DFT results

Within r²SCAN+rVV10, BrOY in Pmmn, no. 59 is found to have a calculated minimum vertical gap between the valence and conduction bands of 4.92 eV.
Within r²SCAN+rVV10, F₂KTl(110) in P2₁/c, no. 14 is found to have a surface energy per unit area of 0.30 J/m2.